MACE-MPA-0 (machine-learned potential) run on Sr2ZnO3 [Pnma] finished: energy of formation = -2.4 eV per atom
DFT-r2SCAN run on LuNiGa [P-6m2] finished: energy of formation = -0.6 eV per atom
DFT-HSE06 run on Ta3Nb2 [R-3m] finished: energy of formation = 0.0 eV per atom
PET-OMat-S (machine-learned potential) run on BaZnIn [C2/m] (remark: doubtful: it relaxed to a cell whose proportions differ from the given one's by over 8%) finished: energy of formation = -0.3 eV per atom
r²SCAN+D3(BJ) run on ordered LaI2.5Br0.5 [Amm2] finished: energy of formation = -2.1 eV per atom
DFT-HSE06 run on ZrCoSi2 [R-3m] finished: energy of formation = -0.6 eV per atom
PET-OMat-S (machine-learned potential) run on Mn2AlGe [I4mm] finished: energy of formation = -0.2 eV per atom
MACE-MPA-0 (machine-learned potential) run on ordered Ba0.25Ca0.75O [Cmmm] finished: energy of formation = -2.9 eV per atom